Relaxed structures from a DFT study of Rh on Al's site in Al2SbAs (P-4m2)

They can include metastable forms and reference structures, such as a clean host or a free molecule. Learned potentials proposed many of the starting structures, and made any amorphous part.

A periodic cell (Al23As12RhSb12), relaxed in r2SCAN+rVV10 with forces of up to 0.10 eV/Å left:
48
Lattice="-4.1789 -8.3578 -5.9181 4.1789 -8.3578 5.9181 -8.3578 4.1789 5.9181" pbc="T T T"
Sb -4.163 -8.158 -5.753
Rh -4.172 -6.266 -4
As -6.423 -6.276 -3.133
Al -6.293 -8.339 -1.695
Al -2.061 -8.335 -1.662
Al -6.29 -4.221 -1.704
Al -2.065 -4.217 -1.658
Al -2.068 -12.588 -1.522
Sb -4.19 -8.338 -0.093
Sb -4.187 -4.217 -0.083
Sb -8.339 -8.35 -0.019
Sb -8.314 -4.197 -0.013
Sb 0.015 -12.728 0.163
Al -4.208 -10.422 1.529
Al -4.135 -2.115 1.519
Al -0.011 -10.484 1.648
Al -8.337 -6.28 1.596
Al -4.206 -6.287 1.554
Al 0.004 -6.271 1.589
Al -8.18 -2.096 1.558
Al 0.051 -2.054 1.64
As -10.281 -2.101 2.818
As -6.267 -10.429 2.947
As -2.14 -10.441 2.925
As -2.107 -6.267 2.913
As -2.076 -2.102 2.916
As 2.073 -10.409 3.02
As -10.395 -6.31 3.003
As -6.269 -6.302 2.988
As 2.09 -6.266 2.963
As -6.159 -2.101 2.963
Al -2.11 -8.35 4.274
Al -6.246 -4.191 4.316
Al -2.111 -4.179 4.278
Al -6.259 -0.001 4.321
Al -6.28 -12.463 4.382
Al -6.275 -8.401 4.383
Al 2.099 -8.3 4.404
Sb -4.15 -8.34 5.927
Sb -0.054 -8.341 5.909
Sb -8.352 -4.215 5.902
Sb -4.17 -4.185 5.925
Sb -0.047 -4.179 5.896
Sb -8.355 0.027 5.908
Al -4.236 -6.256 7.534
Al -0.204 -6.248 7.503
Al -4.18 -2.082 7.502
As -2.204 -6.226 8.954

A periodic cell (Al23As12RhSb12, atomic moments summing to 1.3 μB), relaxed in r2SCAN+rVV10 with forces of up to 0.10 eV/Å left:
48
Lattice="-4.1789 -8.3578 -5.9181 4.1789 -8.3578 5.9181 -8.3578 4.1789 5.9181" pbc="T T T"
As -6.292 -6.266 -2.98
Al -2.092 -12.564 -1.611
Al -6.282 -8.338 -1.609
Al -2.081 -8.342 -1.6
Al -6.287 -4.199 -1.605
Al -2.086 -4.191 -1.592
Sb -0.001 -16.566 0.025
Sb 0.011 -12.689 0.018
Sb 0.005 -8.415 0.006
Sb -8.365 -8.35 0.002
Sb -4.183 -8.348 -0.021
Sb -8.37 -4.169 0.008
Sb -4.188 -4.182 -0.009
Sb 0.004 -4.126 0.011
Al 0 -10.532 1.63
Al -4.169 -10.444 1.559
Al -8.359 -6.262 1.59
Al -4.188 -6.271 1.585
Al -0.005 -6.271 1.579
Al -8.339 -2.084 1.603
Al -4.176 -2.09 1.581
Al 0.01 -2.01 1.634
Rh 0.005 -14.624 1.695
As -6.256 -10.449 2.922
As -2.091 -6.269 2.944
As -2.102 -10.464 2.958
As 2.1 -10.457 2.974
As -10.426 -6.263 2.98
As -6.275 -6.276 2.964
As -10.421 -2.086 2.954
As -6.251 -2.09 2.968
As -2.094 -2.076 2.96
Al -6.265 -12.511 4.305
Al -6.252 -8.385 4.302
Al -2.083 -8.362 4.299
Al 2.076 -8.343 4.311
Al -6.267 -4.185 4.317
Al -2.081 -4.176 4.302
Al -6.271 0.006 4.319
Sb -4.167 -8.363 5.908
Sb -0.007 -8.351 5.916
Sb -4.169 -4.185 5.904
Sb 0.003 -4.187 5.907
Al -4.192 -6.273 7.499
Al -0.031 -6.263 7.517
Al -4.178 -2.093 7.491
As -6.273 -2.097 8.847
As -2.119 -6.26 8.884

A periodic cell (Al23As12RhSb12, charge +2), relaxed in r2SCAN+rVV10:
48
Lattice="-4.1789 -8.3578 -5.9181 4.1789 -8.3578 5.9181 -8.3578 4.1789 5.9181" pbc="T T T"
Sb -4.166 -8.222 -5.771
As -6.3 -6.268 -3.03
Al -6.26 -4.163 -1.65
Al -2.088 -12.581 -1.585
Al -6.265 -8.387 -1.645
Al -2.103 -8.388 -1.62
Al -2.111 -4.16 -1.616
Sb -4.181 -12.518 -0.005
Sb -4.192 -8.352 -0.038
Sb -8.354 -4.207 -0.012
Sb -4.199 -4.195 -0.021
Sb 0.037 -12.668 0.143
Al -8.285 -2.1 1.541
Al -4.187 -10.427 1.569
Al -8.344 -6.293 1.584
Al -4.188 -6.285 1.583
Al 0.003 -6.268 1.594
Al -4.186 -2.11 1.573
Al -0.001 -10.445 1.671
Al 0.015 -2.093 1.668
Rh 0.004 -14.621 1.767
As -6.28 -10.439 2.936
As -2.088 -6.265 2.931
As -10.404 -2.103 2.908
As -2.101 -2.11 2.944
As -2.119 -10.429 2.955
As 2.111 -10.413 2.991
As -10.404 -6.305 2.979
As -6.278 -6.292 2.966
As -6.253 -2.102 2.968
Al -6.253 -12.489 4.304
Al -6.235 -8.39 4.308
Al -2.09 -8.337 4.287
Al 2.069 -8.308 4.337
Al -6.264 -4.198 4.304
Al -2.095 -4.191 4.296
Al -6.273 -0.001 4.3
Sb -0.019 -8.357 5.939
Sb -4.159 -8.34 5.931
Sb -8.359 -4.208 5.892
Sb -4.173 -4.18 5.9
Sb -8.363 0.028 5.893
Sb -4.178 0.008 5.881
Al -4.196 -6.244 7.504
Al -0.1 -6.244 7.474
Al -4.173 -2.086 7.472
As -2.135 -6.243 8.91
As -6.249 -2.085 8.859

A periodic cell (Al23As12RhSb12, charge -2), relaxed in r2SCAN+rVV10 with forces of up to 0.12 eV/Å left:
48
Lattice="-4.1789 -8.3578 -5.9181 4.1789 -8.3578 5.9181 -8.3578 4.1789 5.9181" pbc="T T T"
As -6.292 -6.279 -2.987
As -2.07 -10.393 -2.922
Al -2.032 -12.55 -1.631
Al -6.279 -8.283 -1.591
Al -2.048 -8.271 -1.607
Al -6.301 -4.257 -1.6
Al -2.059 -4.244 -1.596
Sb -0.03 -16.487 0.011
Sb -4.127 -12.574 -0.012
Sb 0.02 -8.432 0.037
Sb -8.357 -8.342 0.045
Sb -4.156 -8.336 -0.01
Sb -4.173 -4.181 -0.01
Sb -8.38 -4.143 0.02
Sb 0.011 -4.103 0.051
Al -4.145 -10.456 1.549
Al 0.008 -10.617 1.586
Al -4.171 -6.255 1.594
Al 0.007 -6.27 1.571
Al -8.361 -6.229 1.612
Al -4.133 -2.088 1.592
Al 0.029 -1.928 1.607
Rh 0.017 -14.624 1.729
Al -8.326 -2.081 1.657
As -6.229 -10.453 2.918
As -10.405 -2.073 2.935
As -2.081 -10.496 2.961
As 2.082 -10.506 2.973
As -2.074 -6.272 2.962
As -6.254 -6.249 2.97
As -6.203 -2.078 2.981
As -2.059 -2.05 2.984
Al -6.308 -12.515 4.329
Al -6.274 -8.375 4.302
Al -2.066 -8.386 4.311
Al 2.106 -8.382 4.298
Al -6.25 -4.169 4.337
Al -2.042 -4.165 4.318
Al -6.263 0.015 4.349
Sb -8.335 -8.602 5.91
Sb -4.166 -8.385 5.901
Sb 0.018 -8.347 5.918
Sb -4.144 -4.186 5.922
Al -4.204 -6.297 7.508
Al -4.175 -2.091 7.521
Al -0.019 -6.279 7.571
As -6.279 -2.113 8.85
As -2.139 -6.271 8.891

A periodic cell (Al23As12RhSb12, charge -2, atomic moments summing to 1.3 μB), relaxed in r2SCAN+rVV10 with forces of up to 0.14 eV/Å left:
48
Lattice="-4.1789 -8.3578 -5.9181 4.1789 -8.3578 5.9181 -8.3578 4.1789 5.9181" pbc="T T T"
Rh -4.173 -6.264 -4.03
As -6.396 -6.268 -3.046
Al -6.296 -8.305 -1.67
Al -2.052 -8.308 -1.654
Al -6.309 -4.232 -1.675
Al -2.059 -4.24 -1.656
Al -2.022 -12.537 -1.559
Sb -4.183 -8.341 -0.067
Sb -4.184 -4.194 -0.074
Sb -8.345 -8.361 0.012
Sb 0.005 -8.378 0.008
Sb -8.35 -4.164 -0.009
Sb 0.004 -4.163 0.01
Sb -0.003 -16.545 0.119
Sb 0 -12.706 0.111
Al -4.206 -10.433 1.548
Al -4.13 -2.102 1.538
Al -0.01 -10.514 1.561
Al -8.351 -6.251 1.592
Al -4.193 -6.264 1.554
Al 0.014 -6.268 1.588
Al -8.258 -2.092 1.607
Al 0.041 -2.026 1.562
As -2.118 -10.455 2.923
As -2.099 -6.264 2.933
As -10.317 -2.097 2.893
As -2.064 -2.081 2.928
As 2.054 -10.457 2.979
As -6.268 -10.444 2.962
As -10.426 -6.266 2.974
As -6.257 -6.272 2.967
As 2.084 -6.276 2.979
As -6.175 -2.095 2.957
Al -2.098 -8.368 4.285
Al -6.256 -4.179 4.325
Al -2.085 -4.163 4.293
Al -6.262 -0.003 4.33
Al -6.335 -12.521 4.376
Al -6.329 -8.368 4.367
Al 2.148 -8.367 4.369
Sb -4.171 -8.365 5.903
Sb -0.015 -8.343 5.893
Sb -4.163 -4.183 5.928
Sb -0.006 -4.189 5.897
Al -4.236 -6.286 7.52
Al -0.118 -6.265 7.526
Al -4.189 -2.086 7.531
As -2.177 -6.262 8.905

A periodic cell (Al23As12RhSb12, charge -4), relaxed in r2SCAN+rVV10 with forces of up to 0.12 eV/Å left:
48
Lattice="-4.1789 -8.3578 -5.9181 4.1789 -8.3578 5.9181 -8.3578 4.1789 5.9181" pbc="T T T"
Rh -4.156 -6.854 -3.827
As -6.396 -5.989 -3.007
As -2.083 -10.506 -2.931
Al -2.706 -8.155 -2.193
Al -5.576 -8.114 -2.208
Al -1.991 -12.582 -1.495
Al -6.362 -4.091 -1.533
Al -2.032 -4.102 -1.549
Sb -0.233 -8.514 -0.128
Sb -8.076 -8.341 -0.12
Sb -4.187 -4.173 0.001
Sb -4.161 -8.351 0.054
Sb -8.413 -4.133 0.122
Sb -0.022 -0.116 0.079
Sb -0.031 -12.993 0.296
Al -0.031 -10.604 1.521
Al -0.001 -6.473 1.549
Al 0.069 -2.265 1.546
Al -4.208 -10.435 1.63
Al -8.367 -6.344 1.585
Al -4.217 -6.269 1.62
Al -4.126 -2.089 1.598
Al -8.292 -2.029 1.69
As -2.015 -2.085 2.91
As -10.323 -1.828 2.947
As -6.294 -10.47 3.008
As -2.108 -10.39 2.993
As 2.036 -10.415 2.977
As -6.288 -6.3 3.026
As 2.079 -6.283 2.971
As -2.092 -6.217 2.956
As -6.173 -2.106 3.006
Al -2.098 -8.288 4.32
Al -2.1 -4.112 4.315
Al -6.326 -12.559 4.395
Al 2.132 -8.354 4.35
Al -6.347 -4.208 4.406
Al -6.136 -0.024 4.405
Al -6.406 -8.412 4.455
Sb -4.176 -8.342 5.921
Sb 0.001 -8.321 5.939
Sb -0.025 -4.153 5.917
Sb -8.283 -0.168 5.922
Sb -4.191 -4.167 5.953
Al -4.19 -1.999 7.489
Al -4.217 -6.269 7.558
Al -0.067 -6.223 7.557
As -2.137 -6.292 8.925

A periodic cell (Al23As12RhSb12, charge -3, atomic moments summing to 0.7 μB), relaxed in r2SCAN+rVV10 with forces of up to 0.14 eV/Å left:
48
Lattice="-4.1789 -8.3578 -5.9181 4.1789 -8.3578 5.9181 -8.3578 4.1789 5.9181" pbc="T T T"
Sb -4.196 -8.398 -5.764
Rh -4.164 -6.736 -3.735
As -6.482 -6.098 -3.007
As -2.093 -10.5 -2.942
Al -5.626 -8.154 -2.112
Al -2.661 -8.186 -2.086
Al -2.044 -4.15 -1.611
Al -6.313 -4.131 -1.59
Al -2.005 -12.573 -1.489
Sb -0.228 -8.485 -0.137
Sb -8.089 -8.352 -0.114
Sb -4.168 -4.194 -0.022
Sb -4.169 -8.356 0.096
Sb -8.367 -4.162 0.063
Sb -0.016 -12.927 0.284
Al -0.023 -10.551 1.522
Al -0.007 -6.444 1.544
Al 0.063 -2.263 1.532
Al -4.221 -10.454 1.648
Al -8.363 -6.342 1.577
Al -4.219 -6.258 1.636
Al -8.206 -2.055 1.617
Al -4.111 -2.096 1.577
As -2.008 -2.089 2.902
As -10.222 -1.94 2.924
As -6.309 -10.458 3.012
As -2.106 -10.408 2.977
As 2.04 -10.412 2.986
As -6.296 -6.293 3.026
As 2.071 -6.275 2.971
As -2.091 -6.215 2.955
As -6.147 -2.108 2.994
Al -2.105 -8.302 4.301
Al -2.108 -4.114 4.319
Al -6.332 -12.522 4.418
Al 2.136 -8.334 4.38
Al -6.345 -4.2 4.396
Al -6.135 -0.021 4.389
Al -6.386 -8.4 4.451
Sb -4.168 -8.334 5.918
Sb -0.021 -8.332 5.926
Sb -0.035 -4.151 5.918
Sb -8.297 -0.155 5.882
Sb -4.199 -4.166 5.951
Al -0.149 -6.234 7.524
Al -4.201 -2.007 7.49
Al -4.227 -6.262 7.555
As -2.172 -6.265 8.951

A periodic cell (Al23As12RhSb12, charge -1, atomic moments summing to 0.7 μB), relaxed in r2SCAN+rVV10 with forces of up to 0.13 eV/Å left:
48
Lattice="-4.1789 -8.3578 -5.9181 4.1789 -8.3578 5.9181 -8.3578 4.1789 5.9181" pbc="T T T"
Rh -4.163 -6.265 -4.069
As -6.386 -6.273 -3.057
Al -6.309 -4.238 -1.653
Al -2.059 -12.569 -1.567
Al -6.299 -8.305 -1.649
Al -2.05 -8.309 -1.624
Al -2.06 -4.232 -1.619
Sb -4.182 -8.335 -0.059
Sb -4.19 -4.195 -0.053
Sb -8.349 -8.35 0.016
Sb 0.012 -8.418 0.022
Sb -8.347 -4.169 0.014
Sb 0.008 -4.124 0.028
Sb -0.007 -16.491 0.087
Sb 0.009 -12.76 0.08
Al -4.187 -10.433 1.537
Al -0.007 -10.556 1.622
Al -8.351 -6.258 1.606
Al -4.197 -6.269 1.568
Al 0 -6.27 1.584
Al -8.247 -2.088 1.614
Al -4.138 -2.1 1.553
Al 0.04 -1.984 1.624
As -2.122 -10.467 2.943
As -6.254 -10.442 2.936
As -2.101 -6.266 2.935
As -10.316 -2.091 2.901
As -2.073 -2.072 2.946
As 2.07 -10.455 3.005
As -10.413 -6.266 3.003
As -6.265 -6.28 2.982
As 2.079 -6.277 2.954
As -6.179 -2.091 2.976
Al -6.283 -8.39 4.349
Al -2.1 -8.366 4.289
Al -6.253 -4.183 4.332
Al -2.088 -4.167 4.294
Al -6.264 0.007 4.339
Al -6.294 -12.49 4.361
Al 2.098 -8.337 4.36
Sb -4.164 -8.363 5.919
Sb -0.031 -8.342 5.912
Sb -4.162 -4.187 5.928
Sb -0.014 -4.192 5.902
Al -4.23 -6.277 7.527
Al -0.128 -6.259 7.534
Al -4.184 -2.088 7.516
As -2.181 -6.247 8.925

A periodic cell (Al23As12RhSb12, charge -1, atomic moments summing to 1.9 μB), relaxed in r2SCAN+rVV10 with forces of up to 0.13 eV/Å left:
48
Lattice="-4.1789 -8.3578 -5.9181 4.1789 -8.3578 5.9181 -8.3578 4.1789 5.9181" pbc="T T T"
As -6.289 -6.262 -2.966
As -2.08 -10.442 -2.944
Al -2.055 -12.534 -1.581
Al -6.284 -8.334 -1.62
Al -2.071 -8.339 -1.606
Al -6.292 -4.195 -1.615
Al -2.075 -4.204 -1.607
Sb -4.173 -12.538 -0.003
Sb -8.359 -8.357 0.013
Sb -4.182 -8.354 -0.022
Sb 0.007 -8.372 0.017
Sb -8.368 -4.164 0.007
Sb -4.183 -4.178 -0.021
Sb 0.005 -4.166 0.016
Sb 0.004 -16.641 0.059
Sb 0.007 -12.611 0.051
Al 0.001 -10.486 1.593
Al -4.188 -10.44 1.58
Al -8.36 -6.256 1.595
Al -4.186 -6.266 1.578
Al 0.01 -6.268 1.6
Al -8.355 -2.087 1.619
Al -4.168 -2.091 1.579
Al 0.016 -2.054 1.593
Rh -0.002 -14.622 1.698
As 2.087 -10.46 2.971
As -6.268 -10.449 2.963
As -2.1 -10.45 2.954
As -6.266 -6.265 2.962
As -2.092 -6.265 2.953
As 2.093 -6.273 2.973
As -10.431 -2.094 2.962
As -6.246 -2.092 2.963
As -2.084 -2.085 2.955
Al -6.298 -12.538 4.337
Al -6.292 -8.359 4.334
Al -2.092 -8.361 4.312
Al 2.121 -8.369 4.34
Al -6.265 -4.178 4.328
Al -2.083 -4.171 4.314
Al -6.269 -0.001 4.327
Sb -4.177 -8.365 5.916
Sb 0 -8.352 5.911
Sb -4.168 -4.182 5.925
Al -4.195 -6.279 7.514
Al -0.016 -6.267 7.525
Al -4.183 -2.089 7.522
As -2.109 -6.271 8.882

A periodic cell (Al23As12RhSb12, charge +1, atomic moments summing to 0.6 μB), relaxed in r2SCAN+rVV10:
48
Lattice="-4.1789 -8.3578 -5.9181 4.1789 -8.3578 5.9181 -8.3578 4.1789 5.9181" pbc="T T T"
Sb -4.165 -8.197 -5.762
Rh -4.173 -6.262 -4.085
As -6.363 -6.272 -3.071
Al -6.281 -8.365 -1.662
Al -6.278 -4.189 -1.67
Al -2.078 -8.363 -1.628
Al -2.085 -4.188 -1.625
Al -2.08 -12.583 -1.546
Sb -4.192 -8.344 -0.06
Sb -8.345 -8.35 -0.018
Sb -8.334 -4.201 -0.006
Sb -4.195 -4.206 -0.049
Sb 0.026 -12.689 0.151
Al -4.162 -2.113 1.55
Al -4.199 -10.423 1.553
Al -8.338 -6.286 1.597
Al -4.197 -6.285 1.573
Al 0.005 -6.27 1.602
Al -8.234 -2.098 1.557
Al -0.005 -10.462 1.67
Al 0.034 -2.074 1.664
As -2.131 -10.433 2.945
As -2.099 -6.266 2.928
As -10.341 -2.102 2.876
As -2.091 -2.108 2.936
As -6.271 -10.433 2.951
As 2.092 -10.41 3.015
As -10.397 -6.307 2.999
As -6.271 -6.295 2.984
As -6.207 -2.1 2.972
Al -2.102 -8.342 4.287
Al -6.249 -4.193 4.319
Al -2.104 -4.186 4.295
Al -6.263 -0.001 4.321
Al -6.265 -12.476 4.351
Al -6.251 -8.392 4.351
Al 2.083 -8.303 4.379
Sb -4.154 -8.34 5.938
Sb -0.039 -8.348 5.929
Sb -8.349 -4.211 5.906
Sb -4.168 -4.18 5.926
Sb -0.025 -4.171 5.912
Sb -8.356 0.026 5.911
Al -4.216 -6.25 7.53
Al -0.152 -6.246 7.497
Al -4.175 -2.082 7.497
As -2.168 -6.234 8.941
As -6.257 -2.085 8.88

A periodic cell (Al47As24RhSb24), relaxed in r2SCAN+rVV10:
96
Lattice="0 8.3578 11.8363 8.3578 -12.5367 0 8.3578 12.5367 0" pbc="T T T"
Sb 8.35 -4.267 0.028
Sb 4.164 -4.177 0.014
Sb 12.534 -4.18 0.014
Sb 4.2 0 0.001
Sb 8.351 -0.021 0.012
Sb 12.495 0.001 0.001
Sb 4.214 4.181 0.004
Sb 8.353 4.199 0.013
Sb 12.493 4.178 0.008
Sb 8.348 8.438 0.029
Sb 8.348 -12.286 0.164
Sb 8.35 -8.607 0.163
Al 8.35 -6.372 1.649
Al 4.181 -2.084 1.603
Al 8.353 -2.133 1.605
Al 12.522 -2.085 1.602
Al 4.337 2.09 1.588
Al 8.351 2.091 1.603
Al 12.366 2.089 1.591
Al 4.18 6.264 1.606
Al 8.349 6.306 1.609
Al 12.519 6.265 1.604
Al 8.349 10.548 1.642
Rh 8.352 -10.443 1.959
As 2.239 2.096 2.828
As 14.463 2.091 2.83
As 6.244 -6.276 2.977
As 10.455 -6.275 2.978
As 6.266 -2.098 2.973
As 10.437 -2.099 2.974
As 6.332 2.093 3.014
As 10.369 2.092 3.014
As 6.264 6.272 2.978
As 10.434 6.273 2.976
As 6.247 10.45 2.975
As 10.452 10.451 2.972
Al 6.258 -4.185 4.34
Al 10.44 -4.185 4.342
Al 2.105 0.04 4.268
Al 6.272 -0.013 4.348
Al 10.428 -0.014 4.348
Al 14.6 0.039 4.272
Al 2.106 4.142 4.287
Al 14.595 4.14 4.285
Al 6.255 8.36 4.341
Al 10.442 8.361 4.338
Al 6.266 4.191 4.362
Al 10.428 4.191 4.36
Sb 8.351 -8.355 5.875
Sb 8.348 -4.176 5.93
Sb 4.164 0.011 5.921
Sb 12.538 0.01 5.922
Sb 12.533 4.17 5.948
Sb 4.169 8.356 5.942
Sb 8.35 8.364 5.926
Sb 12.528 8.358 5.939
Sb 8.355 12.56 5.858
Sb 8.35 -0.023 5.953
Sb 4.165 4.169 5.952
Sb 8.348 4.171 5.966
Al 8.349 -6.273 7.514
Al 8.35 -2.103 7.549
Al 12.514 2.077 7.549
Al 4.15 6.272 7.55
Al 8.347 6.274 7.529
Al 12.545 6.274 7.545
Al 4.184 10.456 7.525
Al 8.352 10.479 7.486
Al 12.518 10.458 7.522
Al 8.351 14.637 7.48
Al 4.188 2.076 7.552
Al 8.351 2.066 7.553
As 6.249 -2.091 8.894
As 10.45 -2.09 8.893
As 6.279 2.044 8.939
As 10.423 2.045 8.939
As 6.26 6.248 8.893
As 10.435 6.249 8.889
As 2.053 6.301 8.926
As 14.642 6.302 8.922
As 6.279 10.458 8.879
As 10.424 10.459 8.878
As 6.276 14.648 8.872
As 10.425 14.646 8.873
Al 6.275 8.351 10.232
Al 10.423 8.351 10.23
Al 6.281 12.559 10.229
Al 10.424 12.558 10.232
Al 6.273 -0.06 10.326
Al 10.429 -0.058 10.327
Al 2.073 4.193 10.256
Al 6.26 4.156 10.265
Al 10.438 4.158 10.263
Al 14.624 4.195 10.255
Al 2.06 8.409 10.317
Al 14.634 8.407 10.317

A periodic cell (Al47As24RhSb24, charge +2), relaxed in r2SCAN+rVV10:
96
Lattice="0 8.3578 11.8363 8.3578 -12.5367 0 8.3578 12.5367 0" pbc="T T T"
Sb 8.358 -4.261 0.006
Sb 4.178 -4.18 0.012
Sb 12.538 -4.182 0.01
Sb 4.184 -0.014 0.01
Sb 8.359 -0.029 0.008
Sb 12.531 -0.016 0.01
Sb 4.188 4.196 0.012
Sb 8.361 4.205 0.016
Sb 12.532 4.196 0.012
Sb 8.36 8.426 0.01
Sb 8.358 -12.366 0.112
Sb 8.357 -8.533 0.11
Al 4.187 -2.101 1.606
Al 8.356 -2.136 1.598
Al 12.528 -2.103 1.606
Al 4.249 2.091 1.565
Al 8.36 2.09 1.585
Al 12.47 2.092 1.563
Al 4.191 6.279 1.611
Al 8.359 6.31 1.608
Al 12.528 6.28 1.609
Al 8.36 -6.328 1.66
Al 8.359 10.499 1.657
Rh 8.357 -10.448 1.773
As 2.115 2.091 2.922
As 14.6 2.091 2.922
As 6.257 -6.263 2.972
As 10.462 -6.262 2.975
As 6.271 -2.096 2.961
As 10.44 -2.096 2.96
As 6.288 2.092 2.983
As 10.429 2.094 2.982
As 6.275 6.272 2.969
As 10.443 6.273 2.967
As 6.258 10.437 2.97
As 10.459 10.437 2.973
Al 6.264 -4.171 4.334
Al 10.449 -4.17 4.335
Al 2.074 -0.02 4.31
Al 6.267 -0.01 4.319
Al 10.445 -0.008 4.318
Al 14.643 -0.021 4.311
Al 2.084 4.199 4.322
Al 6.271 4.19 4.333
Al 10.444 4.193 4.333
Al 14.637 4.199 4.321
Al 6.271 8.349 4.34
Al 10.446 8.348 4.341
Sb 8.357 -4.18 5.914
Sb 4.173 0.018 5.911
Sb 8.359 -0.001 5.912
Sb 12.54 0.018 5.912
Sb 0.003 4.181 5.927
Sb 4.181 4.172 5.937
Sb 8.358 4.175 5.937
Sb 12.537 4.17 5.935
Sb 4.18 8.35 5.928
Sb 8.359 8.361 5.93
Sb 12.538 8.354 5.93
Sb 8.359 12.54 5.923
Al 8.358 -6.253 7.519
Al 8.357 -2.09 7.495
Al 4.179 2.08 7.541
Al 8.358 2.076 7.519
Al 12.538 2.082 7.541
Al 4.164 6.277 7.538
Al 8.359 6.271 7.522
Al 12.553 6.278 7.535
Al 4.207 10.45 7.503
Al 8.359 10.448 7.522
Al 12.511 10.452 7.502
Al 8.359 14.628 7.522
As 6.266 -2.084 8.856
As 10.449 -2.083 8.853
As 6.287 2.07 8.902
As 10.43 2.068 8.902
As 6.267 6.246 8.884
As 10.451 6.248 8.883
As 2.065 6.286 8.908
As 14.648 6.287 8.908
As 6.272 10.449 8.891
As 10.445 10.45 8.889
As 6.274 14.638 8.89
As 10.442 14.637 8.889
Al 6.248 -0.037 10.244
Al 10.469 -0.04 10.245
Al 6.274 8.347 10.232
Al 10.441 8.348 10.231
Al 2.108 8.402 10.241
Al 14.606 8.401 10.242
Al 6.28 12.545 10.24
Al 10.439 12.545 10.239
Al 2.092 4.189 10.258
Al 6.261 4.164 10.258
Al 10.452 4.164 10.255
Al 14.625 4.19 10.258

A periodic cell (Al47As24RhSb24, charge -1, atomic moments summing to 0.6 μB), relaxed in r2SCAN+rVV10:
96
Lattice="0 8.3578 11.8363 8.3578 -12.5367 0 8.3578 12.5367 0" pbc="T T T"
Sb 8.357 -4.273 0.019
Sb 4.175 -4.175 0.004
Sb 12.54 -4.175 0.004
Sb 8.357 -0.019 0.007
Sb 8.358 8.457 0.015
Sb 8.354 -12.269 0.072
Sb 8.356 -8.623 0.082
Al 8.358 -6.416 1.603
Al 4.177 -2.073 1.591
Al 8.359 -2.135 1.591
Al 12.539 -2.073 1.589
Al 4.277 2.09 1.606
Al 8.357 2.095 1.594
Al 12.436 2.088 1.606
Al 4.177 6.255 1.585
Al 8.358 6.316 1.584
Al 12.537 6.255 1.584
Al 8.358 10.6 1.6
Rh 8.358 -10.446 1.871
As 2.214 2.104 2.879
As 14.5 2.099 2.878
As 6.261 -6.296 2.958
As 10.453 -6.294 2.961
As 6.269 -2.096 2.959
As 10.447 -2.096 2.96
As 6.324 2.094 2.982
As 10.389 2.093 2.984
As 6.27 6.275 2.952
As 10.444 6.276 2.953
As 6.265 10.476 2.962
As 10.449 10.477 2.961
Al 6.268 -4.198 4.312
Al 10.445 -4.197 4.314
Al 6.27 -0.004 4.332
Al 10.441 -0.004 4.334
Al 2.113 0.069 4.279
Al 14.602 0.067 4.28
Al 2.118 4.125 4.293
Al 14.599 4.122 4.29
Al 6.269 4.189 4.334
Al 10.443 4.189 4.335
Al 6.269 8.373 4.309
Al 10.444 8.374 4.309
Sb 8.359 -8.361 5.873
Sb 8.356 -4.184 5.911
Sb 4.173 0.005 5.925
Sb 8.355 -0.01 5.931
Sb 12.541 0.004 5.923
Sb 4.182 4.183 5.938
Sb 8.356 4.182 5.932
Sb 12.534 4.187 5.934
Sb 4.183 8.348 5.912
Sb 8.356 8.369 5.911
Sb 12.532 8.35 5.91
Sb 8.36 12.561 5.866
Al 8.357 -6.283 7.5
Al 8.356 -2.1 7.522
Al 4.195 2.09 7.529
Al 8.358 2.084 7.527
Al 12.522 2.091 7.526
Al 4.18 6.27 7.532
Al 8.357 6.278 7.514
Al 12.535 6.272 7.529
Al 4.182 10.445 7.506
Al 12.532 10.446 7.504
Al 8.357 10.479 7.484
Al 8.358 14.637 7.485
As 6.255 -2.097 8.865
As 10.458 -2.096 8.866
As 6.281 2.067 8.909
As 10.435 2.067 8.907
As 2.078 6.287 8.888
As 6.278 6.266 8.889
As 10.436 6.266 8.887
As 14.635 6.285 8.887
As 6.277 10.454 8.868
As 10.437 10.454 8.867
As 6.275 14.642 8.868
As 10.439 14.643 8.868
Al 2.084 4.195 10.24
Al 10.443 4.168 10.249
Al 14.631 4.194 10.241
Al 6.273 8.36 10.239
Al 10.439 8.361 10.237
Al 6.274 12.552 10.229
Al 10.442 12.552 10.227
Al 6.293 -0.043 10.277
Al 10.42 -0.042 10.277
Al 6.271 4.167 10.251
Al 2.054 8.387 10.272
Al 14.656 8.385 10.269
Sb 4.184 8.369 11.824
Sb 12.529 8.37 11.822
Sb 4.194 12.523 11.824
Sb 12.522 12.522 11.825
Sb 8.359 12.56 11.834
